DFT results

r2SCAN+rVV10 with HSE06 band edges predicts that R-3m CuAlO2(01-12) on Cmc21 Cs2Se3(010) has a valence band offset E_v(CuAlO2) − E_v(Cs2Se3) of 0.0199 eV and a conduction band offset E_c(CuAlO2) − E_c(Cs2Se3) of 1.88 eV.
r2SCAN+rVV10 gives the dimolybdenum carbide (010) [Pbcn]/tristrontium silicate (110) [P4/ncc] interface a shortest distance across the interface of 1.92 angstrom and an interface dipole Δ of 2.70 eV.
r2SCAN+rVV10 with HSE06 band edges predicts that the lead telluride (100) [Fm-3m]/BaHfN2(001) [P4/nmm] heterojunction has a valence band offset E_v(PbTe) − E_v(BaHfN2) of -0.407 eV and a conduction band offset E_c(PbTe) − E_c(BaHfN2) of -2.16 eV.
r2SCAN+rVV10 gives the Si3Ge(110) [P-4m2] [diamond structure (100)]/barium ditelluride (101) [I4/mcm] interface a W_sep of 1.33 J/m2, a shortest distance across the interface of 2.51 angstrom and an interface dipole Δ of 0.838 eV.
r2SCAN+rVV10 gives the holmium monosulfide (100) [Fm-3m]/XeIF7(001) [I4/m] interface (remark: this method failed a lab check: work of separation) a W_sep of 5.55 J/m2.
r2SCAN+rVV10 predicts that P-3m1 TiS2(0001) on P-4m2 InGaSb2(112) [zincblende (110)] has a W_sep of 0.288 J/m2, a shortest distance across the interface of 2.43 angstrom and an interface dipole Δ of 1.58 eV.
r2SCAN+rVV10 predicts that P63/mcm Ti5Si3(10-10) on Pbcn Mo2C(010) has a W_sep of 5.27 J/m2, a shortest distance across the interface of 2.03 angstrom and a Φ(Ti5Si3) − Φ(Mo2C) of -0.624 eV.
r2SCAN+rVV10 predicts that the lanthanum oxyorthosilicate (100) [P21/c]/magnesium sulfide (100) [Fm-3m] interface has a W_sep of 0.902 J/m2, a shortest distance across the interface of 2.01 angstrom and an interface dipole Δ of -1.62 eV.
r2SCAN+rVV10 predicts that the ZnPtF6(01-12) [R-3]/Sr3P2O8(01-12) [R-3m] interface, coincidence cell 2 has a W_sep of 0.903 J/m2, a shortest distance across the interface of 1.92 angstrom and an interface dipole Δ of 2.25 eV.
r²SCAN gives YCu6Ge2 (P4/mmm) a net magnetic moment μ of 0.0 Bohr magnetons per atom.
r2SCAN+rVV10 with HSE06 band edges gives a silver(111) [Fm-3m] contact to calcium stannate (0001) [R-3] (remark: this method failed a lab check: a barrier's change between two metals on one substrate) a Φ_Bn of 1.66 eV and a Φ_Bp of 3.14 eV.
r²SCAN predicts that the interface between zirconium monosilicide and SiGe(001) has an interfacial energy of 1.66 J/m2.
r2SCAN+rVV10 with HSE06 band edges predicts that the germanium nitride (10-10) [P31c]/silver gallium sulfide (101) [I-42d] heterojunction has a valence band offset E_v(Ge3N4) − E_v(AgGaS2) of -0.804 eV and a conduction band offset E_c(Ge3N4) − E_c(AgGaS2) of 0.748 eV.
r²SCAN gives Eu3InO (Pm-3m, cubic) a crystal density of 7.61 g/cc, a formation energy ΔE_cp relative to the most competing phases of -35 meV/atom, a cohesive energy (E_coh) of 3.88 eV per atom and a Fermi-level density of states of 1.55 per eV per atom.
r2SCAN+rVV10 gives the calcium(111)/rock salt-structured niobium carbide (001) interface a W_sep of 1.89 J/m2, a work of adhesion (capped at twice the metal surface energy) of 1.12 J/m2, a wetting angle θ of 0 deg and an interfacial spacing d of 2.38 angstrom.
r2SCAN+rVV10 with HSE06 band edges gives a gold(100) [Fm-3m] contact to strontium pyrotantalate (010) [Cmcm], coincidence cell 2 (remark: this method failed a lab check: a barrier's change between two metals on one substrate) a Φ_Bn of 1.23 eV and a Φ_Bp of 3.12 eV.
r2SCAN+rVV10 predicts that the titanium aluminide (101)/alumina(100) (β-gallia type) interface has an interfacial spacing d of 2.33 angstrom.
r2SCAN+rVV10 gives Pnnm PtGe2(010) on P63/mmc Ru(10-10) a W_sep of 3.57 J/m2, a shortest distance across the interface of 2.40 angstrom and a Φ(PtGe2) − Φ(Ru) of -0.177 eV.
r2SCAN+rVV10 predicts that I4/mmm Ba3In2O6(001) on R-3m Sb2Te2Se(0001) has a W_sep of 0.338 J/m2, a shortest distance across the interface of 3.09 angstrom and an interface dipole Δ of -0.711 eV.
HSE06 + spin-orbit coupling predicts that Hg0.3125Zn0.25Mg0.4375Se/Hg0.625Cd0.375S on InP(001) has a conduction band offset E_c(Hg0.625Cd0.375S) − E_c(Hg0.3125Zn0.25Mg0.4375Se) of -0.818 eV, a valence band offset E_v(Hg0.3125Zn0.25Mg0.4375Se) − E_v(Hg0.625Cd0.375S) of 0.0511 eV, a computed band gap E_g of Hg0.3125Zn0.25Mg0.4375Se of 1.69 eV and a computed band gap E_g of Hg0.625Cd0.375S of 0.926 eV.
r2SCAN+rVV10 with HSE06 band edges gives Fm-3m Cu(110) on P63mc CdSe(11-20) (remark: this method failed a lab check: a barrier's change between two metals on one substrate) a Φ_Bn of -0.173 eV and a Φ_Bp of 1.63 eV. Experiment gives Cu on CdSe a Schottky barrier for electrons of 0.33 eV (300 K, n-type).
r2SCAN+rVV10 with HSE06 band edges predicts that Pnma Co2Si(101) on P-3m1 SrZn2P2(0001) (remark: this method failed a lab check: a barrier's change between two metals on one substrate) has a Φ_Bn of 0.435 eV and a Φ_Bp of 1.01 eV.
r²SCAN predicts that Pd on Si(001) has an interfacial energy of -3.88 J/m2.
r2SCAN+rVV10 predicts that P63/mmc InSe(0001) on F-43m BeTe(110), fit 3 has a W_sep of 0.172 J/m2, a shortest distance across the interface of 3.68 angstrom and an interface dipole Δ of 0.0748 eV.
r2SCAN+rVV10 predicts that the PrCd(110) [Pm-3m]/silver metasilicate (001) [P212121] interface has a shortest distance across the interface of 2.26 angstrom and an interface dipole Δ of -1.51 eV.
r²SCAN predicts that the interface between AuGa2 and cadmium sulfide (0001) has an interfacial energy of 0.363 J/m2.
r2SCAN+rVV10 with HSE06 band edges gives Pnma CoB(210) on P63/mmc WSe2(0001) (remark: this method failed a lab check: a barrier's change between two metals on one substrate) a Φ_Bn of 0.646 eV and a Φ_Bp of 0.770 eV.
r2SCAN+rVV10 gives the cadmium(0001)/scheelite-structured strontium molybdate (001) interface (remark: this method failed a lab check: a work of adhesion's change between two substrates) a W_sep of 0.390 J/m2, a work of adhesion (capped at twice the metal surface energy) of 0.393 J/m2 and a wetting angle θ of 98.3 deg.
r2SCAN+rVV10 with HSE06 band edges predicts that the potassium hexachloropalladate(IV) (110) [Fm-3m]/barium titanate (110) [P4mm] heterojunction has a valence band offset E_v(K2PdCl6) − E_v(BaTiO3) of -1.10 eV and a conduction band offset E_c(K2PdCl6) − E_c(BaTiO3) of -2.24 eV.
a dielectric-dependent hybrid + spin-orbit coupling predicts that the K0.5Na0.5TaO3/Ba0.5Ca0.5TiO3 heterojunction, (001) orientation, at the in-plane lattice constant of Ba0.5Ca0.5TiO3 (remark: this method failed a lab check: barrier for electrons) has a conduction band offset E_c(Ba0.5Ca0.5TiO3) − E_c(K0.5Na0.5TaO3) of -0.196 eV.
r2SCAN+rVV10 with HSE06 band edges predicts that the AlInAs2(100) [P-4m2] [zincblende (110)]/CaSnF6(01-12) [R-3] heterojunction has a valence band offset E_v(AlInAs2) − E_v(CaSnF6) of 6.64 eV and a conduction band offset E_c(AlInAs2) − E_c(CaSnF6) of 0.0648 eV.
r2SCAN+rVV10 with HSE06 band edges gives the lithium cobalt oxide (10-14) [R-3m]/AlInN2(100) [Pmc21] [wurtzite (11-20)] heterojunction a valence band offset E_v(LiCoO2) − E_v(AlInN2) of -0.526 eV and a conduction band offset E_c(LiCoO2) − E_c(AlInN2) of 1.21 eV.